First-principles data

Q: What does RPBE-D3(0) on r2SCAN+rVV10 geometries give for one H2 molecule on free-standing graphene with a 16-atom hole (four rings, fused as in pyrene) whose 10 rim atoms are replaced by O (remark: r2SCAN+rVV10 missed its lab check on the few such cases measured; partly strain, at r2SCAN+rVV10's lattice constant; only a gas that has settled in a well meets a barrier)?
A: The energy of the penetration transition state with respect to the free gas is -0.047 eV.

Q: What does HSE06-D3(BJ) on r2SCAN+rVV10 geometries give for isolated CO molecule on an unsupported 1H-MoS2 monolayer containing a vacancy of one Mo together with all six of its S neighbours (remark: r2SCAN+rVV10 missed its lab check on the few such cases measured; the empty opening is metastable; one such state, which may not be the lowest)?
A: The energy of the chemisorbed state relative to the free gas molecule is -2.46 eV.